{"formula": "AgAu5In4Sb4", "sg": "P-1", "xc": "DFT (r2SCAN)", "remark": "doubtful: a label or description may not fit the structure that was computed", "mixing energy relative to Au3In2Sb2 and Ag3In2Sb2 in the C2/m structure [meV per atom]": -2.165}
{"formula": "Ag5AuIn4Sb4", "sg": "P-1", "xc": "DFT (r2SCAN)", "remark": "doubtful: a label or description may not fit the structure that was computed", "mixing energy relative to Au3In2Sb2 and Ag3In2Sb2 in the C2/m structure [meV per atom]": -2.866}